the Hubbard-I limit (on PBEsol, with multiplets scaled as the lanthanides' are) run on cubic NpSe in Fm-3m finished: f-ion valence in the Hubbard-I approximation = 3, energy to transfer an electron from the valence band to the f shell (Hubbard-I) = 2.5 eV
r2SCAN meta-GGA run on tetragonal BaMn4P4Y in P4/mmm finished: maximum local moment m_max = 3.33 Bohr magnetons, spontaneous magnetization = 0.00 T, magnitude of the spin polarization at the Fermi level = 0.0 %, energetic preference for ferromagnetism over the lowest-lying alternative ordering = -195 meV per magnetic atom
r2SCAN+rVV10 run on RbRhTe3 in P63/mmc finished: mass per unit volume = 6.11 g/cc, decomposition energy ΔE_d (compound minus competing phases) = 215 meV per atom, E_coh per atom = 3.32 eV/atom, electronic density of states at the Fermi level N(E_F) = 0.62 per eV per atom
r2SCAN meta-GGA run on tetragonal CoFe5Ga2 in P4/mmm finished: mass per unit volume = 8.23 g/cc, decomposition energy ΔE_d (compound minus competing phases) = 31 meV per atom, E_coh per atom = 4.34 eV/atom, electronic density of states at the Fermi level N(E_F) = 0.45 per eV per atom
HSE06 hybrid DFT run on orthorhombic BaN2O2Si2 in Cmc21 finished: calculated bandgap = 4.47 eV [lab value: BaN2O2Si2 (phase not stated): band gap = 6.6 eV]
r2SCAN meta-GGA run on monoclinic Ag2F5K2 in P21/m finished: formation energy per atom = -2.02 eV/atom
r2SCAN+U run on monoclinic B2Ba2CrO6 in C2/m finished: calculated bandgap = 3.52 eV
HSE06 hybrid DFT run on rhombohedral BaF6Sn in R-3 finished: calculated bandgap = 7.85 eV